{"formula": "Co", "sg": "P63/mmc", "case": "(30-31) surface, unreconstructed, terrace ending in a close pair of planes, vicinal to (10-10), lowest-energy edge termination in PBEsol, whose least coordinated atom is Co with 8 neighbours", "xc": "LDA on rescaled PBEsol geometries", "remark": "not checked against measurements", "work function [eV]": 5.16, "expt.": "Co (hcp, P63/mmc): work function 5 eV"}
{"formula": "aqueous-phase HF attack cleaving the Hf–N linkage of the Hf(OH)₃-NHHf(OH)₃ cluster representing an oxidized hafnium nitride surface", "case": "3 additional explicit waters, etchant concentration 1 mol/L, via initial coordination of the entering group to the metal", "xc": "ωB97M-V/SMD//B3LYP-D4", "remark": "this method missed its lab check; the metal has fewer neighbors than in many solids, so may react far more easily than its film; the metal may hold too few waters; ωB97M-V's barriers on metals are below measured ones; forms with a further bridge, which can be much lower, were left out", "Gibbs energy barrier at 25 °C (largest rise from the reactants or any minimum reached first) [kJ/mol]": 65.4, "log10 of the Eyring rate per bond in s⁻¹ (25 °C, 1 mol/L of etchant)": 1.3}
{"formula": "Ge (Fd-3m) substitutionally doped with 1.4×10²¹ cm⁻³ Zn (3.12 at.%)", "case": "periodic charge-neutral doping, pristine r2SCAN lattice constants, SOC not included, using the L-valley conduction band edge", "xc": "TASK on r2SCAN geometries", "remark": "the same calculation in HSE06 missed its lab check; the band edge that is followed isn't the host's outermost in this method", "theoretical change in the band gap on doping (between the host-like band edges) [eV]": -0.162}
{"formula": "second intermediate in the aqueous cleavage of the In-O bond of In(OH)2(H2O)-OSi(OH)3 (a cluster model of a silicate of In) by HCl", "case": "3 further explicit waters, etchant at 1 mol/L, its parts already together, a path on which the metal first binds the new group; at this point: with the bond whole and a new group other than water on the metal", "xc": "B3LYP-D4/C-PCM", "In-O distance (bond to the leaving group) [Å]": 2.351, "In-Cl distance (new bond) [Å]": 2.487, "angle between the new bond and the bond to the leaving group [degrees]": 95}
{"formula": "amorphous In-Zn-O with In:Zn = 1:5", "case": "In atom (bonded to 5 O; 3.37 Å from the defect) at an O vacancy (charge 0; the missing O was bonded to 1 In and 3 Zn; nearest metals Zn at 1.7 Å, Zn at 1.7 Å, Zn at 1.7 Å, In at 2.5 Å and In at 3.4 Å)", "xc": "LAK on r2SCAN geometries", "remark": "such values missed their lab check, which had only other elements; a learned potential made the glass", "quadrupole coupling C_Q of ¹¹⁵In [MHz]": -94}
{"formula": "amorphous In-Ga-O with In:Ga = 1:1", "case": "O atom (bonded to 3 Ga; 2.59 Å from the defect) at interstitial H (charge -1; as a hydroxyl; nearest metals Ga at 2.4 Å, In at 2.5 Å, In at 2.6 Å, Ga at 2.6 Å and Ga at 2.8 Å)", "xc": "r2SCAN meta-GGA", "remark": "such values missed their lab check; a learned potential made the glass; it may ionize in a larger cell; metals trap two of the electrons, and in HSE06 such forms are almost never as stable as charge +1; includes a lasting rearrangement of the glass", "quadrupole coupling C_Q of ¹⁷O [MHz]": 5.90, "field-gradient asymmetry η": 0.58}
{"formula": "gas-phase formation of Ti(SiHCl₂)Cl₃ and CH₄ from Ti(CH₃)Cl₃ and SiH₂Cl₂ by silylation", "xc": "r2SCAN-D4//ωB97X-D3(BJ)", "remark": "not checked against measurements", "reaction enthalpy at 298 K [kJ/mol]": 3.3}
{"formula": "amorphous mixed oxide of indium, gallium and zinc in the atomic proportions 2:3:1", "case": "In atom (bonded to 6 O; 2.51 Å from the defect) at an O vacancy (charge 0; the missing O was bonded to 3 In; nearest metals In at 1.8 Å, In at 2.0 Å, In at 2.5 Å, Zn at 3.4 Å and Ga at 3.5 Å)", "xc": "HSE06 on r2SCAN geometries", "remark": "such values missed their lab check, which had only other elements; a learned potential made the glass", "quadrupole coupling C_Q of ¹¹⁵In [MHz]": 222}
{"formula": "gaseous InMe2(iBu)", "case": "name: isobutyldimethylindium", "xc": "binary-encounter-Bethe (BEB) theory on Hartree-Fock orbitals with an ωB97M-V threshold", "remark": "this method missed its lab check", "peak total electron-impact ionization cross section [Å²]": 21.0}
{"formula": "an O vacancy with added 2 H near the interface of SiO2 on the polar faces of 4H-SiC", "case": "3.1 Å into the amorphous SiO2 from interface 1, the Si face, (0001), of 4H-SiC against SiO2", "xc": "TASK", "remark": "one site in one model; shallow levels aren't counted; its depth differs with its charge", "stable charge across the gap of 4H-SiC [e]": 0.00}
{"formula": "wurtzite GaN", "case": "As(N)–B(Ga) complex, μ_tot(q = +1) = 1 μB, μ_tot(q = 0) = 0 μB", "xc": "HSE06 hybrid DFT", "remark": "such energies were too low in their lab check", "vertical emission energy if radiative (electron capture at charge +1) [eV]": 1.87, "vertical photoionization energy (electron release from charge 0) [eV]": 3.11, "vertical emission energy if radiative (hole capture at charge 0) [eV]": 0.10, "vertical photoionization energy (hole release from charge +1) [eV]": 1.35}
{"formula": "zinc-blende AlAs", "sg": "F-43m", "case": "O on As's site next to a vacancy of Al, charge 0, C3v symmetry, local vibrational mode: the 5th highest of 5, 2-fold degenerate, in a phonon gap", "xc": "r2SCAN meta-GGA", "remark": "the ground state's spin is unsure", "share of the mode's kinetic energy (on an Al 1.92 Å from the defect's O, the highest in share of 3 such)": 0.15, "share of the mode's kinetic energy (on an Al 1.92 Å from the defect's O, the 2nd highest in share of 3 such)": 0.15, "share of the mode's kinetic energy (on an Al 1.92 Å from the defect's O, the 3rd highest in share of 3 such)": 0.15, "share of the mode's kinetic energy (on the defect's O)": 0.12, "share of the mode's kinetic energy (on a nearby As, the highest in share of 3 such)": 0.05, "share of the mode's kinetic energy (on a nearby As, the 2nd highest in share of 3 such)": 0.05}
{"formula": "the aqueous cleavage of the Si-C bond of SiF3-CH2OH (a cluster model of a low-k film, as made or after a plasma) by F⁻", "case": "3 further explicit waters, etchant at 1 mol/L, associative path", "xc": "ωB97M-V/SMD//B3LYP-D4", "remark": "this method missed its lab check; the change with temperature is unreliable", "Gibbs energy barrier at 80 °C (largest rise from the reactants or any minimum reached first) [kJ/mol]": 126.6, "log10 of the Eyring rate per bond in s⁻¹ (80 °C, 1 mol/L of etchant)": -5.9}
{"formula": "W", "sg": "Im-3m", "case": "solute Ru on the (110) surface, unreconstructed, with the step along [1-11], on the vicinal (5 4 -1) surface with terraces 11.6 Å wide, one Ru per 8.2 Å of step, with Ru in place of a top-layer W atom at the step's foot", "xc": "DFT (PBEsol)", "magnetic moment of Ru [μB]": 0.0}
{"formula": "V-doped ZnO (P63mc, 1.39% of Zn sites substituted, 5.9×10²⁰ cm⁻³)", "case": "periodic charge-neutral doping, pristine r2SCAN lattice constants, SOC not included", "xc": "LAK on r2SCAN geometries", "remark": "not checked against measurements", "mean energy of the majority-spin V d level in the conduction band (above the valence band edge) [eV]": 3.70, "bottom of the majority-spin V d level in the conduction band (above the valence band edge) [eV]": 3.59, "top of the majority-spin V d level in the conduction band (above the valence band edge) [eV]": 4.05, "filling of the majority-spin V d level in the conduction band [%]": 0.0, "share on V of the majority-spin V d level in the conduction band [%]": 66}
{"formula": "CdTe", "sg": "F-43m", "case": "S on Te's site at the Cd core of the 30° Shockley partial, Burgers vector 1/6⟨112⟩, line along ⟨110⟩, glide plane (111), core structure: glide set, unreconstructed, one defect per 18.5 Å of line", "xc": "HSE06 on r2SCAN geometries", "remark": "the same calculation in r2SCAN missed its lab check in Si", "binding energy to the dislocation (positive if they attract, charge 0) [eV]": 0.14}